{"compound": "methyl-functionalized amorphous SiO2 (model of SiOCH) with 2.8 Si-CH3/nm² and 1.4 OH/nm²", "system": "reaction O-[C4H12NSi]* + Ru(acac)3 → O-Ru(acac)2* + [C4H12NSi]acac (Ru(acac)3 = tris(acetylacetonato)ruthenium) at a full inhibitor layer of bis(dimethylamino)dimethylsilane (bound by SiMe2(NMe2)2 + H* → SiC4H12N* + C2H7N; 0.7 per nm²), surface cell area 1.45 nm²", "method": "r2SCAN+rVV10", "remark": "one patch of a glass that a learned potential made; the slab may have a lower form", "Bader charge of the reacting Si atom at the transition state [e]": 3.13, "Bader charge of the reacting Ru atom at the transition state [e]": 1.68}
{"compound": "monoclinic HfO2", "space_group": "P21/c", "system": "O monovacancy, O site with 4 Hf ligands, mean bond length 2.20 Å, net spin moment 1 μB when the charge is -1 and 2 μB when it is -2", "method": "HSE06", "remark": "the spin is unsure", "(-/2-) double acceptor level above the valence band [eV]": 5.66, "(-/2-) double acceptor level below the conduction band [eV]": 0.06}
{"compound": "the gas-phase silylation SiCl4 + SiH2Cl2 → SiHCl2SiCl3 + HCl", "method": "PW6B95-D3(BJ)//ωB97X-D3(BJ)", "remark": "not checked against measurements", "activation enthalpy at 298 K relative to the separated reactants on the singlet surface [kJ mol⁻¹]": 265.5}
{"compound": "the aqueous cleavage of the Si-Cl bond of SiH3-Cl by F⁻", "system": "3 further explicit waters, etchant at 1 mol/L, associative path", "method": "LC-ωPBE-D3(BJ)/SMD//B3LYP-D4", "remark": "this method missed its lab check; rough, as its top isn't a saddle", "Gibbs energy of activation at 25 °C taken as the largest increase from the reactants or any preceding minimum [kJ mol⁻¹]": 31.2, "log10 of the pseudo-first-order Eyring rate constant per bond in s⁻¹ at 25 °C and 1 mol/L etchant": 7.3}
{"compound": "silicon (space group Fd-3m) substitutionally doped with boron to 9.2×10²⁰ atoms/cm³ (1.85 atomic percent)", "system": "neutral dopants in a periodic supercell, undoped r2SCAN lattice parameters", "method": "r2SCAN", "remark": "the same calculation in HSE06 missed its lab check", "effect of spin-orbit interaction on the optical effective mass m*_opt (pure host, rigid bands, equal hole count) [%]": 1}
{"compound": "BaCu2Ga", "space_group": "R-3m", "system": "relaxed using the r2SCAN functional", "method": "HSE06 + Boltzmann transport with a constant mean free path", "remark": "the same calculation in r2SCAN missed its lab check; so anisotropic that a polycrystal's value can lie far from the mean", "apparent charge-carrier density from the modulus of the mean Hall constant at 295 K [×10²² cm⁻³]": 2.28, "μH/λ at 295 K (mean free path λ in nm) [cm² V⁻¹ s⁻¹]": 1.90}
{"compound": "Zr-doped wurtzite Zn0.67Mg0.33O with Zr on 2.08% of cation sites and charge-compensating vacancies on 2.08% of cation sites", "system": "zero stress, one Zn30Mg16ZrO48 special quasirandom structure (SQS)", "method": "LDA", "remark": "not checked against measurements", "longitudinal wave velocity along the c axis at constant electric displacement [km s⁻¹]": 6.17}
{"compound": "P21/c monoclinic phase of HfO2 with Ge dopants occupying 18.8% of cation sites", "system": "zero stress, one Hf26Ge6O64 special quasirandom structure (SQS)", "method": "r2SCAN+rVV10", "remark": "the monoclinic phase is strongly distorted", "mean Z* of Ge [e]": 4.23, "mean Z* of Hf [e]": 5.11, "mean Z* of O [e]": -2.47}